Simulation summary

SrZnGe (space group P63/mmc) / DFT (r2SCAN) / reflectivity (450 nm): 34 % / reflectivity (550 nm): 51 % / reflectivity (633 nm): 50 % / reflectivity (650 nm): 50 %
Ta₄Ir₅Al (space group Pmmm) / DFT (r2SCAN) / imaginary dielectric function ε_2 (interband only) at 3 eV: 23 / imaginary dielectric function ε_2 (interband only) at 5 eV: 14
Tm₆TeO₁₂ (space group R3̄) / DFT (r2SCAN) / splitting of the top two valence bands: 0.00 eV
Sr₃MgOs₂O₉ (space group P3̄m1) / r2SCAN shifted to the HSE06 gap / computed energy difference ΔE (absorption onset minus band gap): 0.21 eV / photon energy at which the direct absorption coefficient reaches 10 μm⁻¹: 2.82 eV / direct optical absorption coefficient α at λ = 589 nm: 0.00 per μm / η_max of an ideal 0.5 μm thick solar cell (direct transitions only): 9.2 %
AgCrZrS₄ (space group Imma) / DFT (r2SCAN) / m_e*[010]: 0.38 m₀ / electron effective mass along the a axis: 0.53 m₀ / electron m* (∥ c): 1.3 m₀
Ba₂RhZn₃ (space group Fmmm) / DFT (r2SCAN) / imaginary dielectric function ε_2 (interband only) at 3 eV: 7.8 / imaginary dielectric function ε_2 (interband only) at 5 eV: 3.2
Ti2Zn3Ga3 (space group Pmmm) / DFT (r2SCAN) / number of electrons in occupied 4p states per Ga atom: 2.7 / centroid of the occupied Ga 4p PDOS (E_F = 0): -3.79 eV
Y₈SiSe₃S₃ (space group R3̄m) / DFT (r2SCAN) / number of electrons in occupied 4d states per Y atom: 2.1 / number of electrons in occupied 3p states per Si atom: 3.2 / centroid of the occupied Si 3p PDOS (E_F = 0): -2.15 eV / number of electrons in occupied 4p states per Se atom: 4.6 / centroid of the occupied Se 4p PDOS (E_F = 0): -4.83 eV / number of electrons in occupied 3p states per S atom: 4.6